Calculated properties

When RbGaO2 [Pbca] is calculated with DFT (r2SCAN), the B_0 is 69 GPa.
We ran DFT (r2SCAN) on the (010) surface of BaLaSiO3N [Pnma] and found that its γ_surf is 1.00 J/m².
When Ba3Y2MoO9 [P-1] is calculated with DFT (r2SCAN), the ρ is 5.96 g/cm³ and the cohesive energy of the solid is 6.21 eV per atom.
When Ca9Re10O40 [I-4] is calculated with DFT (r2SCAN), the B_0 is 69 GPa.
When Li2Ti5B12 [R-3m] is calculated with r2SCAN+rVV10, the volume per atom is 9.1 Å^3/atom.
We ran DFT (r2SCAN) on MgScZrTi2N5 [R3m] and found that its B_0 is 230 GPa.
When Sc8NiRuPd5Hg [P4/nmm] is calculated with DFT (r2SCAN), the B_0 is 113 GPa.
We ran DFT (r2SCAN) on the (10-12) face of Mo2N3 [P63/mcm] and found that its work function is 4.92 eV.